crystal & symmetry & theory & result \\
\hline
Hf4CuIn & P4/mmm, #123 & r2SCAN meta-GGA & mean net atomic charge of Hf from Bader analysis 0.53 e; mean net atomic charge of Cu from Bader analysis -1.26 e; mean net atomic charge of In from Bader analysis -0.86 e \\
AcAg2Zn3 & P6/mmm, #191 & r2SCAN meta-GGA & mean net atomic charge of Ac from Bader analysis 1.60 e; mean net atomic charge of Ag from Bader analysis -0.57 e; mean net atomic charge of Zn from Bader analysis -0.15 e \\
Ca3VI8 & R-3m, #166 & r2SCAN+U+rVV10 & mean net atomic charge of Ca from Bader analysis 1.51 e; mean net atomic charge of V from Bader analysis 1.24 e; mean net atomic charge of I from Bader analysis -0.72 e \\
Na2LiVO4 & Pmn21, #31 & r2SCAN meta-GGA & mean net atomic charge of Na from Bader analysis 0.88 e; mean net atomic charge of Li from Bader analysis 0.90 e; mean net atomic charge of V from Bader analysis 2.24 e; mean net atomic charge of O from Bader analysis -1.22 e \\
Zr3Mn8Al & P3m1 & r2SCAN meta-GGA & mean net atomic charge of Zr from Bader analysis 1.19 e; mean net atomic charge of Mn from Bader analysis -0.47 e; mean net atomic charge of Al from Bader analysis 0.20 e \\
Ba2Zn2SnAs4 & C2/m, #12 & r2SCAN+rVV10 & mean net atomic charge of Ba from Bader analysis 1.31 e; mean net atomic charge of Zn from Bader analysis 0.45 e; mean net atomic charge of Sn from Bader analysis 0.64 e; mean net atomic charge of As from Bader analysis -1.04 e \\
tungsten thiotetrachloride & P-1, #2 & r2SCAN+U+rVV10 & mean net atomic charge of W from Bader analysis 2.25 e; mean net atomic charge of S from Bader analysis -0.31 e; mean net atomic charge of Cl from Bader analysis -0.48 e \\
CaGd2Po4 & P2/m & r2SCAN+rVV10 & mean net atomic charge of Ca from Bader analysis 1.44 e; mean net atomic charge of Gd from Bader analysis 1.68 e; mean net atomic charge of Po from Bader analysis -1.20 e \\
MgAg8Ga4 & C2/m & r2SCAN meta-GGA & mean net atomic charge of Mg from Bader analysis 1.58 e; mean net atomic charge of Ag from Bader analysis -0.24 e; mean net atomic charge of Ga from Bader analysis 0.09 e \\
CaMg14FeO16 & P4/mmm, #123 & r2SCAN+U & mean net atomic charge of Ca from Bader analysis 1.47 e; mean net atomic charge of Mg from Bader analysis 1.74 e; mean net atomic charge of Fe from Bader analysis 1.39 e; mean net atomic charge of O from Bader analysis -1.71 e \\
Sc6Co2Ru & Immm & r2SCAN meta-GGA & mean net atomic charge of Sc from Bader analysis 1.17 e; mean net atomic charge of Co from Bader analysis -2.01 e; mean net atomic charge of Ru from Bader analysis -3.01 e \\
Pd8AlSb2 & C2/m, #12 & r2SCAN meta-GGA & mean net atomic charge of Pd from Bader analysis -0.40 e; mean net atomic charge of Al from Bader analysis 1.92 e; mean net atomic charge of Sb from Bader analysis 0.62 e \\
Ti6InAl & P-6m2 & r2SCAN meta-GGA & mean net atomic charge of Ti from Bader analysis 0.48 e; mean net atomic charge of In from Bader analysis -1.63 e; mean net atomic charge of Al from Bader analysis -1.26 e \\
Sr8Ca2La & C2/m, #12 & r2SCAN meta-GGA & mean net atomic charge of Sr from Bader analysis 0.54 e; mean net atomic charge of Ca from Bader analysis -0.96 e; mean net atomic charge of La from Bader analysis -2.37 e \\
LiSrY2(BO3)3 & P321, #150 & r2SCAN meta-GGA & mean net atomic charge of Li from Bader analysis 0.90 e; mean net atomic charge of Sr from Bader analysis 1.66 e; mean net atomic charge of Y from Bader analysis 2.30 e; mean net atomic charge of B from Bader analysis 2.41 e; mean net atomic charge of O from Bader analysis -1.60 e \\
Ca3MgP & P21/m, #11 & r2SCAN+rVV10 & mean net atomic charge of Ca from Bader analysis 1.26 e; mean net atomic charge of Mg from Bader analysis -1.58 e; mean net atomic charge of P from Bader analysis -2.20 e \\